Q: What does r²SCAN+rVV10 give for Ra2HfSe4 [I4/mmm]?
A: The hole mass (in the ab plane) is 0.76 m_e and the hole mass (along c) is 1.1 m_e.

Task: estimate the r²SCAN result for orthorhombic BaAg2AuIn [No. 44].
Answer: mean interband ε2 from 800 to 2500 nm 37

Task: estimate the r²SCAN result for orthorhombic Ca2NiSi3 [No. 69].
Answer: nearest neighbours (Ni–Si) 2.22 Å and nearest neighbours (Ca–Si) 3.13 Å

Q: What does r²SCAN give for La2PdSi3 [P6/mmm]?
A: The formation energy is -1.0 eV/atom.

Q: What does r²SCAN give for tetragonal CaRhPdGa2 [No. 119]?
A: The elastic constant (C11) is 139 GPa, the elastic constant (C12) is 78.5 GPa, the elastic constant (C13) is 72.7 GPa, the elastic constant (C33) is 140 GPa, the elastic constant (C44) is 41.7 GPa and the elastic constant (C66) is 64.6 GPa.

Task: estimate the r²SCAN result for orthorhombic CaIn3Sn [No. 63].
Answer: states at the Fermi level per eV per atom of its element (Ca 3d) 0.26, states at the Fermi level per eV per atom of its element (In 5s) 0.11, states at the Fermi level per eV per atom of its element (In 5p) 0.24, states at the Fermi level per eV per atom of its element (Sn 5s) 0.047 and states at the Fermi level per eV per atom of its element (Sn 5p) 0.38

Task: estimate the r²SCAN result for Fe4Pd4Pt [I4/mmm].
Answer: resistivity times mean free path along worst axis 12.4 ×10⁻¹⁶ Ω m² and spin polarisation of current 72 %

Q: What does r²SCAN give for tetragonal Sc2NiRu [No. 123]?
A: The nearest neighbours (Sc–Ru) is 2.74 Å and the nearest neighbours (Sc–Ni) is 2.75 Å.

Q: What does r²SCAN give for orthorhombic Sc4PtGa3 [No. 25]?
A: The colour CIELAB (L*) is 76, the colour CIELAB (a*) is 4, the colour CIELAB (b*) is 8 and the colour CIELAB (C*) is 9.

Q: What does r²SCAN give for tetragonal ScZr2Pt9 [No. 123]?
A: The states at the Fermi level is 0.30 per eV per atom.

Q: What does r²SCAN give for Sr2PdPt4Ga3 [P-4m2]?
A: The interband ε2 (0.5 eV) is 87, the interband ε2 (0.75 eV) is 58, the interband ε2 (1 eV) is 44, the interband ε2 (1.25 eV) is 33, the interband ε2 (1.5 eV) is 21 and the interband ε2 (2 eV) is 15.

Task: estimate the r²SCAN+U+rVV10 result for monoclinic Rb3MoBr6 [No. 14].
Answer: theoretical band gap 3.4 eV

Task: estimate the r²SCAN+rVV10 result for triclinic C8H9BrN2O4 [No. 2].
Answer: mean Bader basin volume (C) 8.5 Å³, mean Bader basin volume (H) 5.7 Å³, mean Bader basin volume (O) 16.3 Å³, mean Bader basin volume (N) 10.2 Å³ and mean Bader basin volume (Br) 34.3 Å³

Q: What does r²SCAN+rVV10 give for low-temperature triclinic IrTe2?
A: The mean Bader charge (Ir) is -0.41 e and the mean Bader charge (Te) is 0.20 e.

Q: What does r²SCAN give for orthorhombic Sc3ZrN4 [No. 65]?
A: The reflectance (450 nm) is 24 %, the reflectance (550 nm) is 11 %, the reflectance (633 nm) is 2 % and the reflectance (650 nm) is 1 %.

Task: estimate the r²SCAN result for EuPd [Cmcm].
Answer: elastic constant (C44) 30.8 GPa, elastic constant (C55) 31.4 GPa and elastic constant (C66) 21.0 GPa